Computed values

| Compound | Case | Theory | Remark | Bond length W-H [Å] | Shortest bond length W-W [Å] | Longest bond length W-W [Å] | Bond length W-Si (to the adsorbate) [Å] |
|---|---|---|---|---|---|---|---|
| clean W(110) surface | surface W atom (bonded to H and 10 W, and to Si of the adsorbate; level with the adsorbate-free surface's top heavy atom; one of 4 alike) beside intact adsorbed Si2H6, coverage 0.88 per nm² | r²SCAN+rVV10 | partly dissociated, with a bond stretched by over 18%; at best metastable, as a reacted form is lower | 1.84 | 2.71 | 3.22 | 2.58 |